{"compound": "α-cristobalite SiO2 cut along the (101) plane and hydroxylated to 4.9 Q³ Si–OH groups per nm²", "system": "etch step (*O)2SiF2 + HCOOH(g) → (*O)SiF2(OCHO) + *OH (HCOOH breaking the Si-O back bond; once the site has reacted with 1 HF), supercell cross-section 1.63 nm²", "method": "HSE06-D3(BJ)//r2SCAN+rVV10", "computed gap of the thin slab with its surface states (before the step) [eV]": 7.72, "highest occupied level of the slab (before the step, relative to vacuum) [eV]": -9.16, "lowest unoccupied level of the slab (before the step, relative to vacuum) [eV]": -1.44, "computed gap of the thin slab with its surface states (with the products adsorbed) [eV]": 7.22}
{"compound": "Si(100)-(2×1):NH2,H (1 NH2 + 1 H per dimer, all NH2 on one side of the row)", "system": "reaction N-H* + BCl3 → N-BCl2* + HCl (first ligand exchange), slab area 1.18 nm² per cell", "method": "HSE06-D3(BJ)//r2SCAN+rVV10", "remark": "its k-points omit Γ, so the gap may be too wide", "computed gap of the thin slab with its surface states (before the step) [eV]": 1.96, "highest occupied level of the slab (before the step, relative to vacuum) [eV]": -4.82, "lowest unoccupied level of the slab (before the step, relative to vacuum) [eV]": -2.86, "computed gap of the thin slab with its surface states (after the step, with any gaseous product gone) [eV]": 2.00, "highest occupied level of the slab (after the step, with any gaseous product gone, relative to vacuum) [eV]": -5.13, "lowest unoccupied level of the slab (after the step, with any gaseous product gone, relative to vacuum) [eV]": -3.13}
{"compound": "non-crystalline Si3N4 with surface concentrations [NH2] = 4.3 nm⁻² and [NH] = 4.3 nm⁻²", "system": "etch step (*N)2SiF2 + HF(g) → (*N)SiF3 + *NH (HF breaking the Si-N back bond; once the site has reacted with 1 HF; the site also has a dative bond to *NH), at the Si that starts bonded to F at 1.64, F at 1.68, N at 1.86, N at 1.96 and N at 1.97 Å, whose 1.86 Å bond breaks, 1.16 nm² cell", "method": "HSE06-D3(BJ)//r2SCAN+rVV10", "remark": "one patch of a glass that a learned potential made; one site of one small amorphous model; the surface is metastable, as it has a lower form", "computed gap of the thin slab with its surface states (before the step) [eV]": 4.63, "highest occupied level of the slab (before the step, relative to vacuum) [eV]": -5.87, "lowest unoccupied level of the slab (before the step, relative to vacuum) [eV]": -1.24}